Simulation summary

r²SCAN+D4 gives Bi3O4Cl in P4/mmm a calculated direct gap Eg,dir of 1.919 eV. HSEsol gives SnPbAuI7 in P1 a calculated direct gap Eg,dir of 1.398 eV. LDA (VWN) gives HgGeS in P3m1 a calculated direct gap Eg,dir of 1.335 eV. GW (G0W0 from HSE06) gives CsInS2 in C2/c (at the lattice parameters of CsGaS2) a calculated direct gap Eg,dir of 4.481 eV.